Task: estimate the RPBE on rescaled r2SCAN geometries result for the P–vacancy complex in Pd in Fm-3m, No. 225 (remark: not checked against measurements; run without spin, though r2SCAN would give the crystal moments).
Answer: log10 of the vacancy-to-host-atom ratio at which half of the phosphorus is trapped at 100 °C -11.6, log10 of the vacancy-to-host-atom ratio at which half of the phosphorus is trapped at 400 °C -7.3 and log10 of the vacancy-to-host-atom ratio at which half of the phosphorus is trapped at 800 °C -5.3

Q: What does PBEsol on rescaled r2SCAN geometries give for the V_Si–P complex in TiSi2 in Cmcm, No. 63 (lowest-energy Si site) (remark: not checked against measurements; the lowest interstitial has a host atom off its site, which may take a high barrier to reach; in the undisturbed crystal it would dissolve less, bind to vacancies more strongly and perhaps move faster)?
A: The log10 of the vacancy-to-host-atom ratio at which half of the phosphorus is trapped at 100 °C is -74.9, the log10 of the vacancy-to-host-atom ratio at which half of the phosphorus is trapped at 400 °C is -41.5 and the log10 of the vacancy-to-host-atom ratio at which half of the phosphorus is trapped at 800 °C is -25.9.